bct silicon (space group I4/mmm), +1.5% strain along [001], no Poisson relaxation by DFT-LDA → ΔE vs. the undeformed cell 2.731 meV atom⁻¹, σ<sub>uniaxial</sub> (tensile > 0) 2.768 GPa
Zn<sub>2</sub>AlBiO<sub>6</sub> (space group R3), biaxial ε<sub>∥</sub> = -1%, (11-20) plane by PET-OMat-S (machine-learned potential) → ΔE vs. the undeformed cell 1.674 meV atom⁻¹, average in-plane stress (σ<sub>xx</sub> + σ<sub>yy</sub>)/2 (tensile > 0) -2.408 GPa
rutile GeO2 (space group P42/mnm), +2% uniaxial strain along [001] by AM05 → ΔE vs. the undeformed cell 4.498 meV atom⁻¹, σ<sub>uniaxial</sub> (tensile > 0) 7.711 GPa
Zn3WN4 (space group I-42m), -3% biaxial strain in the (100) plane by DFT-LDA → ΔE vs. the undeformed cell 13.42 meV atom⁻¹, average in-plane stress (σ<sub>xx</sub> + σ<sub>yy</sub>)/2 (tensile > 0) -6.186 GPa
Pb<sub>3</sub>SeTe<sub>2</sub> (space group Immm), (001) plane strained biaxially by +2%, remaining dimensions unchanged by SevenNet-l3i5 (machine-learned potential) → ΔE vs. the undeformed cell 7.387 meV atom⁻¹, average in-plane stress (σ<sub>xx</sub> + σ<sub>yy</sub>)/2 (tensile > 0) 1.682 GPa
BeZn<sub>3</sub>Te<sub>4</sub> (space group R3m), shear strain of +2.25% between the [1-100] and [0001] directions by r2SCAN meta-GGA → ΔE vs. the undeformed cell 1.071 meV atom⁻¹, tangential stress 0.566 GPa
tetragonal barium molybdate, biaxial ε<sub>∥</sub> = -0.75%, (001) plane by PET-OMat-S (machine-learned potential) → ΔE vs. the undeformed cell 0.583 meV atom⁻¹, average in-plane stress (σ<sub>xx</sub> + σ<sub>yy</sub>)/2 (tensile > 0) -0.724 GPa
antiperovskite Ca3SnO (space group Pm-3m), -4.5% uniaxial strain along [111], other dimensions held by rev-vdW-DF2 → ΔE vs. the undeformed cell 19.50 meV atom⁻¹, σ<sub>uniaxial</sub> (tensile > 0) -6.454 GPa
Mg<sub>3</sub>ZnO<sub>4</sub> (space group P3m1), biaxial ε<sub>∥</sub> = +0.75%, (0001) plane by DFT-LDA → ΔE vs. the undeformed cell 0.950 meV atom⁻¹, average in-plane stress (σ<sub>xx</sub> + σ<sub>yy</sub>)/2 (tensile > 0) 1.723 GPa
ZrMnCoGe (space group F-43m), biaxial ε<sub>∥</sub> = +1.5%, (001) plane by r2SCAN meta-GGA → ΔE vs. the undeformed cell 6.971 meV atom⁻¹, average in-plane stress (σ<sub>xx</sub> + σ<sub>yy</sub>)/2 (tensile > 0) 5.403 GPa
ScInAlN<sub>3</sub> (space group P3m1), biaxial ε<sub>∥</sub> = +2%, (0001) plane by OFR2 → ΔE vs. the undeformed cell 12.32 meV atom⁻¹, average in-plane stress (σ<sub>xx</sub> + σ<sub>yy</sub>)/2 (tensile > 0) 9.188 GPa
Pb5S3Se2 (space group R-3m), -3% uniaxial strain along [0001] by BEEF-vdW → ΔE vs. the undeformed cell 3.969 meV atom⁻¹, σ<sub>uniaxial</sub> (tensile > 0) -1.397 GPa
wurtzite BeSe (space group P63mc), +1.5% biaxial strain in the (11-20) plane by r2SCAN meta-GGA → ΔE vs. the undeformed cell 4.268 meV atom⁻¹, average in-plane stress (σ<sub>xx</sub> + σ<sub>yy</sub>)/2 (tensile > 0) 2.660 GPa
infinite-layer SrCuO<sub>2</sub>, biaxial ε<sub>∥</sub> = -0.8%, (001) plane by PET-OMAD-S (machine-learned potential) → ΔE vs. the undeformed cell 1.830 meV atom⁻¹, average in-plane stress (σ<sub>xx</sub> + σ<sub>yy</sub>)/2 (tensile > 0) -2.891 GPa
LiScC (space group F-43m), -2% uniaxial deformation along [111] by DFT (PBEsol) → ΔE vs. the undeformed cell 2.040 meV atom⁻¹, σ<sub>uniaxial</sub> (tensile > 0) -2.541 GPa
KHI<sub>2</sub> (space group I4/mcm), biaxial ε<sub>∥</sub> = +3%, (001) plane by DFT (PBEsol) → ΔE vs. the undeformed cell 5.025 meV atom⁻¹, average in-plane stress (σ<sub>xx</sub> + σ<sub>yy</sub>)/2 (tensile > 0) 0.764 GPa
Ca<sub>2</sub>SnGeSe<sub>4</sub> (space group P2/m), biaxial ε<sub>∥</sub> = -2.25%, (001) plane by MACE-MPA-0 (machine-learned potential) → ΔE vs. the undeformed cell 6.827 meV atom⁻¹, average in-plane stress (σ<sub>xx</sub> + σ<sub>yy</sub>)/2 (tensile > 0) -1.870 GPa
Sc<sub>3</sub>In<sub>3</sub>Ga<sub>2</sub>N<sub>8</sub> (space group P2/m), biaxial ε<sub>∥</sub> = +1.2%, (010) plane by r2SCAN meta-GGA → ΔE vs. the undeformed cell 4.191 meV atom⁻¹, average in-plane stress (σ<sub>xx</sub> + σ<sub>yy</sub>)/2 (tensile > 0) 4.818 GPa
K<sub>2</sub>Na<sub>2</sub>MgZn<sub>3</sub>P<sub>4</sub> (space group Fmm2), +2% uniaxial deformation along [100] by DFT-LDA → ΔE vs. the undeformed cell 2.183 meV atom⁻¹, σ<sub>uniaxial</sub> (tensile > 0) 1.702 GPa
Al<sub>4</sub>NAs<sub>3</sub> (space group Amm2), biaxial ε<sub>∥</sub> = +2%, (010) plane by DFT (PBEsol) → ΔE vs. the undeformed cell 6.796 meV atom⁻¹, average in-plane stress (σ<sub>xx</sub> + σ<sub>yy</sub>)/2 (tensile > 0) 2.831 GPa
polar orthorhombic hafnia (space group Pca2<sub>1</sub>), biaxial ε<sub>∥</sub> = -3%, (001) plane by PET-OMAD-S (machine-learned potential) → ΔE vs. the undeformed cell 31.17 meV atom⁻¹, average in-plane stress (σ<sub>xx</sub> + σ<sub>yy</sub>)/2 (tensile > 0) -15.89 GPa
ilmenite-type MgGeO3 (space group R-3), -3% uniaxial strain along [0001], other dimensions held by r2SCAN meta-GGA → ΔE vs. the undeformed cell 8.917 meV atom⁻¹, σ<sub>uniaxial</sub> (tensile > 0) -10.00 GPa
SiGe (space group P6<sub>3</sub>mc), (10-10) plane strained biaxially by +1%, remaining dimensions unchanged by PET-MAD-S 1.6 (machine-learned potential) → ΔE vs. the undeformed cell 2.655 meV atom⁻¹, average in-plane stress (σ<sub>xx</sub> + σ<sub>yy</sub>)/2 (tensile > 0) 1.903 GPa
Rh<sub>2</sub>CdHg<sub>3</sub> (space group Cmmm), +3% uniaxial deformation along [010] by PET-OMat-S (machine-learned potential) → ΔE vs. the undeformed cell 3.368 meV atom⁻¹, σ<sub>uniaxial</sub> (tensile > 0) 1.955 GPa